First-principles data

- Ca6PdAu5 [C2/m], Zr substituting for Ca (next to 6 Au and 2 Pd), 1 in 18: r2SCAN unit-cell edge length a 5.062 Å, cell length b 15.20 Å, c-axis length 7.175 Å, mean dopant–neighbour distance over the 8 closest atoms 2.853 Å, change in cell volume per atom -0.533 %
- YHf$_{4}$Co$_{5}$ [P4/mmm]: r2SCAN unit-cell edge length a 3.199 Å, c-axis length 16.14 Å, density ρ 11.03 g/cc, mean NN distance 2.733 Å, closest atom–atom distance 2.664 Å